Crystal & Symmetry & Case & Theory & Remark & Result \\
\hline
BiSbTe3 & P2/m & substitutional palladium impurity at the antimony site, ordered alloy & DD-RSH-CAM & an unsure finite-size correction; spin-orbit coupling matters here, and is left out; less sure for a partly filled d or f shell; a charge may not be stable; this method missed its lab check & (1−/3−) transition level above the valence band 0.37 eV; (1−/3−) transition level below the conduction band 0.10 eV \\
Al4Sb3As & P-43m & interstitial chlorine atom, ordered alloy & DD-RSH-CAM & a lower state may be missing; spin-orbit coupling matters here, and is left out; this method missed its lab check & (1+/1−) transition level above the valence band 0.54 eV; (1+/1−) transition level below the conduction band 0.93 eV \\
neighbouring Hf_W + O_Se defect pair in a free-standing 2H-WSe2 monolayer & - & - & r²SCAN+rVV10 & depends on the cell's size; such values missed their lab check & (1+/0) donor level above the valence band -0.21 eV; (1+/0) donor level below the conduction band 1.91 eV; ε(+1/0) − E_vac -5.55 eV \\
antiferrodistortive SrTiO3 & - & substitutional molybdenum impurity at the titanium site, net spin moment: 0 μB for charge +2, 1 μB for charge +1 & DD-r²SCAN & depends on the cell's size; may include a distortion of the host itself & (2+/1+) double donor level above the valence band 2.67 eV; (2+/1+) double donor level below the conduction band 1.08 eV \\
GaAlSb2 & P-4m2 & substitutional silicon impurity at the antimony site, ordered alloy & HSE06 + a hydrogenic model with r²SCAN's band mass & spin-orbit coupling matters here, and is left out; not checked against measurements & (0/1−) acceptor level above the valence band 0.02 eV; (0/1−) acceptor level below the conduction band 1.07 eV \\
cubic BAs & F-43m & substitutional erbium impurity at the boron site & hybrid DFT (HSE06) & not converged with the cell's size; a charge may not be stable; 4f levels left out & (2+/1+) double donor level above the valence band 0.27 eV; (2+/1+) double donor level below the conduction band 1.56 eV \\
InAl3As4 & P-43m & substitutional gold impurity at the indium site, ordered alloy & G₀W₀@r²SCAN + r²SCAN relaxation energies & spin-orbit coupling matters here, and is left out; less sure for a partly filled d or f shell; not converged with the cell's size; not checked against measurements & (1−/2−) double acceptor level above the valence band 1.23 eV \\
GaAl3P4 & P-43m & substitutional strontium impurity at the aluminum site, ordered alloy & r²SCAN with HSE06 band edges + a polaron self-interaction correction & a charge may not be stable; this method missed its lab check & (0/1−) acceptor level above the valence band 0.83 eV; (0/1−) acceptor level below the conduction band 1.47 eV \\